Calculated properties

## the reaction Ru(CH2CHCH2)2* → Ru(CH2CHCH2)(CH2CHCH)* + H* on Ru(0001)
optB88-vdW//rev-vdW-DF2 results
remark: the same calculation in rev-vdW-DF2 missed its lab check
activation barrier from the adsorbed reactant: 0.30 eV

## the reaction Ru(acac)3* → Ru(CH3C(O)CC(CH3)O)(acac)2* + H* on Al-terminated RuAl(100) precovered with 22.3 Ru per nm², 1.61 nm² cell, acac: acetylacetonate
r2SCAN+rVV10//rev-vdW-DF2 results
remark: the same calculation in rev-vdW-DF2 missed its lab check on clean surfaces' barriers; may include the slab's own magnetism; the search may have missed a lower arrangement of the layer
activation barrier from the adsorbed reactant: 1.25 eV
energy of the transition state relative to the gas-phase reactant: -6.33 eV

## CoH(PF$_{3}$)$_{4}$(ads) → Co(PF$_{3}$)$_{4}$(ads) + H(ads) on Si-terminated CoSi$_{2}$(111), CH$_{3}$-precovered at 4.0 nm⁻², 1.49 nm² cell
RPBE//rev-vdW-DF2 results
remark: the saddle has no imaginary mode on a rigid slab; the reactant is unbound in this method, so this means little
activation barrier from the adsorbed reactant: 0.58 eV

## reaction Mo(C6H6)* → Mo(cyclo[CCHCHCHCHCH])* + H* on Si-terminated Mo3Si(110) precovered with 17.7 Si per nm², 1.35 nm² cell
rev-vdW-DF2 results
remark: this method missed its lab check on clean surfaces' barriers; the barrier may be far too high, as the path may not begin at the reactant's lowest pose; the surface itself rearranges; the search may have missed a lower arrangement of the layer; the barrier may be too low, as DFT didn't follow the whole path
activation barrier from the adsorbed reactant: 1.79 eV

## the reaction dmap* → CH3CHCH2N(CH3)CH3* + O* on Al/Cu-terminated θ-CuAl2(101), dmap: 1-dimethylamino-2-propoxide
RPBE//rev-vdW-DF2 results
remark: the barrier may be too low, as DFT didn't follow the whole path
activation barrier from the adsorbed reactant: 1.17 eV

## the reaction CH3CH(CH3)OH* → CH3CH(CH3)O* + H* on Mo(110) precovered with 5.3 Br per nm², 1.12 nm² cell
r2SCAN+rVV10//rev-vdW-DF2 results
remark: the same calculation in rev-vdW-DF2 missed its lab check on clean surfaces' barriers; the layer rearranges into a higher form than its reference, and a lower one may exist
activation barrier from the adsorbed reactant: 0.50 eV

## the reaction H2O* → OH* + H* on Ir(111) precovered with 3.1 acac per nm², 1.61 nm² cell, acac: acetylacetonate
RPBE//rev-vdW-DF2 results
remark: the layer rearranges into a lower form than its reference; the layer has a lower arrangement that the search missed; the barrier may be too high, as the path starts above the reactants' lowest state; counts from the reactant's rearranged layer; the top may be too high, as its layer is in a higher form than the reactant's; the search may have missed a lower arrangement of the layer; the top lies below the separated reactants or products
activation barrier from the adsorbed reactant: 0.89 eV

## BH$_{2}$N(C(CH$_{3}$)(NCH$_{3}$))(CH$_{3}$)* → BHN(C(CH$_{3}$)(NCH$_{3}$))(CH$_{3}$)* + H* on the Co(0001) surface
RPBE//rev-vdW-DF2 results
remark: a lower, chelated state may have been missed
activation barrier from the adsorbed reactant: 0.63 eV

## the reaction Mo(CO)6* → Mo(CO)5* + CO* on Si-terminated tetragonal MoSi2(112) precovered with 6.1 Cl per nm², 1.65 nm² cell
RPBE//rev-vdW-DF2 results
remark: the surface itself rearranges; the search may have missed a lower arrangement of the layer; may include a further rebuilding of the surface; the reactant is unbound in this method, so this means little
activation barrier from the adsorbed reactant: 1.68 eV

## the reaction AlHI* → AlH* + I* on Al-terminated NiAl(100)
rev-vdW-DF2 results
remark: this method missed its lab check
activation barrier from the adsorbed reactant: 0.11 eV

## surface reaction WO(C$_{2}$H$_{5}$)F$_{3}$_ads → WO(C$_{2}$H$_{4}$)F$_{3}$_ads + H_ads on single-crystal W(110)
optB88-vdW//rev-vdW-DF2 results
remark: the same calculation in rev-vdW-DF2 missed its lab check
activation barrier from the adsorbed reactant: 0.85 eV

## surface reaction RhCl(PF3)2_ads → Rh(PF3)2_ads + Cl_ads on Rh(211) with 7.3 × 10¹⁴ cm⁻² of preadsorbed CO, lateral cell area: 1.78 nm²
optB88-vdW//rev-vdW-DF2 results
remark: the same calculation in rev-vdW-DF2 missed its lab check on clean surfaces' barriers; it may split as it lands
activation barrier from the adsorbed reactant: 0.12 eV

## the reaction Si2Cl6* → SiCl2SiCl3* + Cl* on Ni/Si-terminated NiSi(111) precovered with 1.9 dmap per nm², 1.54 nm² cell, dmap: 1-dimethylamino-2-propoxide
r2SCAN+rVV10//rev-vdW-DF2 results
remark: the same calculation in rev-vdW-DF2 missed its lab check on clean surfaces' barriers; the layer has a lower arrangement that the search missed; the saddle is mainly another motion than the bond's breaking
activation barrier from the adsorbed reactant: 0.53 eV
energy of the transition state relative to the gas-phase reactant: -0.05 eV

## reaction Ti(N(CH3)2)2Cl2* → Ti(N(CH3)2)Cl2* + N(CH3)2* on Si/Ti-terminated C54-TiSi2(131) (axes a < b < c)
rev-vdW-DF2 results
remark: this method missed its lab check; it probably has a faster way to split
activation barrier from the adsorbed reactant: 0.45 eV
energy of the transition state relative to the gas-phase reactant: -2.84 eV

## the reaction TaCp(CO)4* → TaCp(CO)3* + CO* on N-terminated ε-TaN(10-11)
rev-vdW-DF2 results
remark: this method missed its lab check
activation barrier from the adsorbed reactant: 0.51 eV
energy of the transition state relative to the gas-phase reactant: -3.25 eV

## reaction cyclo[C(CH3)CH2CH2CHCH]* → MeCpH* + H* on Si-terminated ZrSi2(021) (axes c < a < b), MeCpH: 1-methylcyclopentadiene
RPBE//rev-vdW-DF2 results
activation barrier from the adsorbed reactant: 1.37 eV

## surface step Al(C$_{2}$H$_{5}$)I* → AlI* + C$_{2}$H$_{5}$* on aluminum/copper-terminated η2-CuAl(001), cell axes b < c < a
rev-vdW-DF2 results
remark: this method missed its lab check
activation barrier from the adsorbed reactant: 0.67 eV

## the reaction CH3N(CH)CH2* → CH3NCH2* + CH* on Al-terminated Ni2Al3(10-11)
RPBE//rev-vdW-DF2 results
activation barrier from the adsorbed reactant: 0.93 eV

## the reaction SiH2I2* → SiHI2* + H* on Si-terminated tetragonal WSi2(112) precovered with 6.4 CH per nm², 1.24 nm² cell
r2SCAN+rVV10//rev-vdW-DF2 results
remark: the same calculation in rev-vdW-DF2 missed its lab check on clean surfaces' barriers; the surface itself rearranges; the layer rearranges into a higher form than its reference, and a lower one may exist; the saddle is mainly another motion than the bond's breaking
activation barrier from the adsorbed reactant: 0.72 eV
reverse activation barrier from the separately adsorbed products: 1.59 eV
energy of the transition state less that on the clean surface, both relative to the gas: 0.51 eV

## SiCl$_{3}$CH$_{3}$* fragmentation step giving CH$_{3}$* + SiCl$_{3}$* on a Ti$_{5}$Si$_{3}$(0001) slab with an Si/Ti mixed termination
RPBE//rev-vdW-DF2 results
remark: the program warned about an electronic state; only an estimate, as no saddle converged; the reactant is unbound in this method, so this means little
activation barrier from the adsorbed reactant: 0.42 eV

## Al(CH$_{3}$)$_{2}$Cl(ad) → Al(CH$_{3}$)$_{2}$(ad) + Cl(ad) on Al/Co-terminated CoAl(110) precovered with 14.3 × 10¹⁴ Al atoms/cm², 0.91 nm² cell
RPBE//rev-vdW-DF2 results
remark: it may split as it lands; further bonds break past the saddle
activation barrier from the adsorbed reactant: 0.17 eV